DFT results

Within SCAN+rVV10, monoclinic ZrTaSn2S8 (P2/m) ((100) biaxial strain, ε = +1.2%) is found to have a V/N of 22.9 Å^3/atom. tetragonal LiCuHgSiS4 (I-4) was studied in PET-OMat-S+D3(BJ) (machine-learned potential), where its V/N equals 19.3 Å^3/atom. tetragonal Cu2PtNiAl4 (P4/mmm) was studied in r²SCAN, where its V/N equals 13.0 Å^3/atom. Within WC, AgAu2InBi2 (P-4m2) is found to have a V/N of 25.3 Å^3/atom. Within r²SCAN, monoclinic Pd5Al2 (C2/c) is found to have a V/N of 14.6 Å^3/atom. monoclinic Au2InSn (Pm) (Pm atomic arrangement with 100% mixed pairs) was studied in PET-OMat-S (machine-learned potential), where its V/N equals 23.9 Å^3/atom. orthorhombic PbSi5 (Fmm2) (under uniaxial strain of -1% in the [100] direction) was studied in SevenNet-0 (machine-learned potential), where its V/N equals 25.4 Å^3/atom. Within PET-OMAD-S (machine-learned potential), cubic W3Sn (Pm-3n) is found to have a V/N of 16.5 Å^3/atom. Within MEAM (force field), PdNi2 (P-3m1) (-0.75% biaxial strain in the (0001) plane) is found to have a V/N of 12.4 Å^3/atom. Within r²SCAN, orthorhombic HfRuGe (Pnma) ((100) biaxial strain, ε = -1%) is found to have a V/N of 16.2 Å^3/atom. Within r²SCAN, tetragonal La2Pd3CuGa4 (P-4m2) is found to have a V/N of 19.4 Å^3/atom. Within PET-OMat-S (machine-learned potential), rhombohedral Ta2W4Mo (R-3m) is found to have a V/N of 16.6 Å^3/atom. Within LDA, trigonal Hg6TeS5 (P31m) is found to have a V/N of 26.2 Å^3/atom. rhombohedral ordered AlAs0.75Sb0.25 (R3m) (under uniaxial strain of -1% in the [0001] direction) was studied in PET-OMat-S (machine-learned potential), where its V/N equals 25.0 Å^3/atom. CrCo7 (P4/mmm) (-3% biaxial strain in the (001) plane) was studied in MEAM (force field), where its V/N equals 10.8 Å^3/atom. HfSnPt2S8 (P2/m) (+2% biaxial strain in the (001) plane) was studied in rVV10, where its V/N equals 21.5 Å^3/atom.